{"formula": "V3TiO8", "sg": "P2/m, no. 10", "xc": "r²SCAN", "density of states within about 0.4 eV of the Fermi energy [states/eV per atom]": 0.392, "spin polarization P close to the Fermi level [%]": 99.52, "maximum atom-resolved spin moment [μ_B]": 1.253}
{"formula": "Mg4SiGe", "sg": "P4/mmm, no. 123", "xc": "GGA-PBEsol", "mixing energy relative to Mg2Si and Mg2Ge in the Fm-3m structure [meV per atom]": 0.089}
{"formula": "CoNiSi4", "sg": "R-3m", "xc": "TPSS", "density of states within about 0.4 eV of the Fermi energy [states/eV per atom]": 0.182}
{"formula": "WMoSi4", "sg": "Imma", "case": "Ga substituting for Si (next to 3 Mo, 5 Si and 2 W), 1 in 24", "xc": "GGA-PBEsol", "ΔE_sub [eV]": 0.63}
{"formula": "Mo3WZrHf", "sg": "R3m, no. 160", "case": "Ta-on-Mo substitution (Ta(Mo)), on 1 of 12 sublattice sites", "xc": "RPBE", "remark": "doubtful: it includes the strain energy of another functional's geometry", "ΔE_sub [eV]": 0.04}
{"formula": "FeB-type TiSi(010) slab", "case": "3.6 Å slab", "xc": "r²SCAN", "density of states within about 0.2 eV of the Fermi energy [states/eV per atom]": 0.639}
{"formula": "half-Heusler TiPdSn", "sg": "F-43m", "xc": "r²SCAN", "cell length a [Å]": 6.176, "ρ [g/cm3]": 7.698, "mean nearest-neighbour (NN) spacing [Å]": 2.674, "average distance from Ti to its 4 nearest neighbors [Å]": 2.674}
{"formula": "orthorhombic ZnSb", "lab value": "band gap 0.56 eV (298 K, from conductivity slope or optical absorption edge, not stated which)", "xc": "GGA-PBEsol", "remark": "doubtful: the gap is so narrow that the bands may be crossed or inverted", "calculated bandgap energy [eV]": 0.09}